Simulation summary

Compound & Symmetry & Case & Method & Result \\
\hline
BaCu$_{3}$S$_{3}$ & #148 & neutral Ba self-interstitial, cell size N$_{atoms}$ = 28 & GGA-PBEsol & density of states N(E) averaged over approximately E$_{F}$ ± 0.4 eV 0.416 states/eV per atom \\
HgPbO$_{3}$(11$\bar{2}$0) slab & #148 & t$_{film}$ = 5.8 Å & MS1 & electron affinity (EA) 6.0 eV \\
Al$_{2}$BP$_{2}$As(100) slab & #119 & t$_{film}$ = 3.6 Å & HSE06@PBE & calculated direct gap E$_{g}$,dir 2.549 eV \\
AgGa$_{2}$Se$_{4}$ & #111 & substitutional Li impurity at the Ag site, site fraction 1/4 & r²SCAN & substitution energy -1.8 eV \\